Computed values

With r²SCAN, we obtain for Gd7 O12 Y1 [I212121] (T/K = 300) a median MFP of heat-carrying phonons of 150 nm, a median group velocity of heat-carrying phonons of 2.7 km s⁻¹ and a median τph (heat carriers) of 48 ps.
Calculations on MnHfSb2O8 [Cmmm] (at 300 K) with r²SCAN+U yield a median MFP of heat-carrying phonons of 68 nm, a median group velocity of heat-carrying phonons of 3.3 km s⁻¹ and a median τph (heat carriers) of 20 ps.
With r²SCAN, we obtain for Ba1 Cr1 O6 Te1 [C2] (T/K = 600) a median MFP of heat-carrying phonons of 7.1 nm, a median group velocity of heat-carrying phonons of 2.7 km s⁻¹ and a median τph (heat carriers) of 2.8 ps.
Calculations on LiErP4O12 [C2/c] (at 300 K) with r²SCAN yield a median MFP of heat-carrying phonons of 23 nm, a median group velocity of heat-carrying phonons of 3.0 km s⁻¹ and a median τph (heat carriers) of 7.1 ps.
Calculations on Ba3 Ga1 N3 [P63/m] (T/K = 600) with r²SCAN yield a median MFP of heat-carrying phonons of 11 nm, a median group velocity of heat-carrying phonons of 1.9 km s⁻¹ and a median τph (heat carriers) of 5.7 ps.
With r²SCAN, we obtain for YbBO3 [R-3c] (at 300 K) a median MFP of heat-carrying phonons of 29 nm, a median group velocity of heat-carrying phonons of 2.8 km s⁻¹ and a median τph (heat carriers) of 9.2 ps.
Calculations on Ca1 Mg3 O4 [Cmmm] (T/K = 300) with r²SCAN yield a median MFP of heat-carrying phonons of 29 nm, a median group velocity of heat-carrying phonons of 5.2 km s⁻¹ and a median τph (heat carriers) of 4.7 ps.
With r²SCAN+rVV10, we obtain for SnSe2 (stannic selenide) [I-42d] (T/K = 600) a median MFP of heat-carrying phonons of 8.5 nm, a median group velocity of heat-carrying phonons of 1.4 km s⁻¹ and a median τph (heat carriers) of 5.6 ps.
Calculations on NaInW2O8 (sodium indium double tungstate) [P2/c] (T/K = 600) with r²SCAN yield a median MFP of heat-carrying phonons of 7.8 nm, a median group velocity of heat-carrying phonons of 2.1 km s⁻¹ and a median τph (heat carriers) of 3.7 ps.
With r²SCAN, we obtain for ordered MgSe0.5S0.5 [I-42d] (T/K = 600) a median MFP of heat-carrying phonons of 47 nm, a median group velocity of heat-carrying phonons of 2.8 km s⁻¹ and a median τph (heat carriers) of 15 ps.
Calculations on Ba1 Se1 Te1 [Cc] (T/K = 300) with r²SCAN+rVV10 yield a median MFP of heat-carrying phonons of 13 nm, a median group velocity of heat-carrying phonons of 1.4 km s⁻¹ and a median τph (heat carriers) of 7.4 ps.
With r²SCAN, we obtain for UNCl [P4/nmm] (at 300 K) a median MFP of heat-carrying phonons of 9.4 nm, a median group velocity of heat-carrying phonons of 2.4 km s⁻¹ and a median τph (heat carriers) of 5.3 ps.
With r²SCAN+U, we obtain for Ni2 O7 P1 V1 [Cm] (T/K = 300) a median MFP of heat-carrying phonons of 24 nm, a median group velocity of heat-carrying phonons of 3.5 km s⁻¹ and a median τph (heat carriers) of 5.0 ps.
With r²SCAN, we obtain for CuAs2O6 [C2/m] (at 600 K) a median MFP of heat-carrying phonons of 16 nm, a median group velocity of heat-carrying phonons of 3.9 km s⁻¹ and a median τph (heat carriers) of 3.9 ps.
Calculations on Cu2 Mg11 O13 [C2/m] (T/K = 300) with r²SCAN yield a median MFP of heat-carrying phonons of 44 nm, a median group velocity of heat-carrying phonons of 4.5 km s⁻¹ and a median τph (heat carriers) of 10 ps.
Calculations on K1 Na1 Nb1 O5 Sm1 [P4/nmm] (T/K = 300) with r²SCAN yield a median MFP of heat-carrying phonons of 37 nm, a median group velocity of heat-carrying phonons of 2.5 km s⁻¹ and a median τph (heat carriers) of 10 ps.